DFT results

formula  case  functional  remark  result
vacancy-compensated Pb-doped Pca2₁ HfO2, Pb on 9.38% of cation sites and vacancies on 4.69% of O sites  fully relaxed, one Hf29Pb3O61 SQS, lowest unconstrained polarization switching pathway found for 32 f.u.  DFT-LDA  not checked against measurements  ferroelectric switching barrier 48.2 meV per formula unit
polar orthorhombic (Pca21) Hf0.5Zr0.5O2  (111) film at -1% biaxial strain, one quasi-random Hf16Zr16O64 cell, lowest unconstrained path found for polarization reversal in 32 formula units  DFT (PBEsol)  not checked against measurements  ferroelectric switching barrier 36.6 meV per formula unit
wurtzite-type Al0.67Sc0.33N containing Si at 12.5% of cation sites and charge-balancing cation vacancies at 4.17% of cation sites  stress-free, single Al24Sc16Si6N48 special quasirandom structure, collective polarization reversal through the hexagonal-BN-like intermediate  r2SCAN meta-GGA  not checked against measurements  ferroelectric switching barrier 137.1 meV per formula unit; relative energy of the reversed state (initial state = 0, dopants not redistributed) -2.1 meV per formula unit; Ps = ΔP/2 along the c axis 110.6 μC cm⁻²
wz-GaN with a cation-site Y concentration of 4.17%  stress-free, single Ga46Y2N48 special quasirandom structure, collective polarization reversal through the hexagonal-BN-like intermediate  DFT-LDA  not checked against measurements  ferroelectric switching barrier 448.0 meV per formula unit; relative energy of the reversed state (initial state = 0, dopants not redistributed) 0.0 meV per formula unit
polar Pca2₁ ZrO2 with cation-site fractions of 3.12% Ga and 3.12% Ta  stress-free, single Zr30GaTaO64 special quasirandom structure, collective polarization reversal through the Pbcm intermediate with oxygen crossing the cation planes  r2SCAN+rVV10  not checked against measurements  ferroelectric switching barrier 126.7 meV per formula unit; relative energy of the reversed state (initial state = 0, dopants not redistributed) -1.1 meV per formula unit; Ps = ΔP/2 along the c axis 69.4 μC cm⁻²
polar o-HfO2 (Pca2_1) with a cation sublattice that is 6.25% Mo and 3.12% vacant, the vacancies compensating the Mo  fully relaxed, one Hf29Mo2O64 SQS, lowest unconstrained polarization switching pathway found for 32 f.u.  HSE06 on r2SCAN+rVV10 geometries  not checked against measurements; the saddle is unconfirmed  ferroelectric switching barrier 34.0 meV per formula unit
Nb/N co-substituted polar orthorhombic HfO2, Nb at 3.12% of the cation sublattice and N at 1.56% of the anion sublattice  zero stress, single Hf31NbO63N SQS cell, homogeneous polarization switching with polar and spacer layers interchanged  r2SCAN+rVV10  not checked against measurements; another path to the same state is lower  ferroelectric switching barrier 87.0 meV per formula unit
polar orthorhombic (Pca21) Hf0.25Zr0.75O2  unstressed, one Zr24Hf8O64 SQS, uniform polarization inversion, polar → tetragonal → reversed polar  r2SCAN+rVV10  not checked against measurements  ferroelectric switching barrier 51.6 meV per formula unit; Ps = ΔP/2 along the c axis 53.7 μC cm⁻²
wz-AlN with a cation-site La concentration of 8.33%  uniform switching path through layered-hexagonal, (0001) film, ε_biax = +3%, one quasirandom Al44La4N48 cell  HSE06 on r2SCAN+rVV10 geometries  not checked against measurements  ferroelectric switching barrier 260.8 meV per formula unit
polar Pca2₁ phase of HfO2 with 6.25 cat.% Ce  uniform switching through the tetragonal structure, (111) film, ε_biax = +2%, one quasirandom Hf30Ce2O64 cell  HSE06 on r2SCAN+rVV10 geometries  not checked against measurements  ferroelectric switching barrier 52.0 meV per formula unit
polar orthorhombic (Pca21) ZrO2 with Sc on 12.5% of the cation sites and Ta on 12.5% of the cation sites  stress-free, one quasi-random Zr24Sc4Ta4O64 cell, uniform polarization reversal through the tetragonal structure  HSE06 on r2SCAN+rVV10 geometries  not checked against measurements  ferroelectric switching barrier 50.5 meV per formula unit
Pca2_1 Hf0.5Zr0.5O2:(Gd,Si) with 12.5% Gd and 6.25% Si on the cation sublattice and 3.12% charge-compensating V_O on the O sublattice  fully relaxed, one Hf13Zr13Gd4Si2O62 SQS, lowest unconstrained polarization switching pathway found for 32 f.u.  DFT (PBEsol)  not checked against measurements; a more distorted form of the stress-free polar phase is lower  ferroelectric switching barrier 79.3 meV per formula unit
vacancy-compensated Al-doped Pca2₁ HfO2, Al on 6.25% of cation sites and vacancies on 1.56% of O sites  (001) thin film, in-plane biaxial strain -1%, one Hf30Al2O63 quasirandom supercell, homogeneous ferroelectric switching along the Pbcm path in which O²⁻ penetrates the cation planes  r2SCAN meta-GGA  not checked against measurements  ferroelectric switching barrier 162.0 meV per formula unit; relative energy of the reversed state (initial state = 0, dopants not redistributed) 14.2 meV per formula unit; Ps = ΔP/2 along the c axis 72.5 μC cm⁻²
polar orthorhombic (Pca21) ZrO2 with Ge on 6.25% of the cation sites  stress-free, one quasi-random Zr30Ge2O64 cell, uniform polarization reversal with the polar and spacer layers swapping roles  r2SCAN+rVV10  not checked against measurements  ferroelectric switching barrier 14.4 meV per formula unit; relative energy of the reversed state (initial state = 0, dopants not redistributed) 0.0 meV per formula unit; Ps = ΔP/2 along the c axis 43.1 μC cm⁻²
Ca-Si co-doped wurtzite GaN with 8.33% Ca and 8.33% Si on the cation sites  stress-free, single Ga40Ca4Si4N48 special quasirandom structure, collective polarization reversal through the hexagonal-BN-like intermediate  HSE06 on r2SCAN+rVV10 geometries  not checked against measurements  ferroelectric switching barrier 435.8 meV per formula unit
polar orthorhombic (Pca21) ZrO2 with Y on 6.25% of the cation sites and Nb on 6.25% of the cation sites  (001) film at -2% biaxial strain, one quasi-random Zr28Y2Nb2O64 cell, lowest unconstrained path found for polarization reversal in 32 formula units  DFT (PBEsol)  not checked against measurements; the path passes a structure below both polar states  ferroelectric switching barrier 27.6 meV per formula unit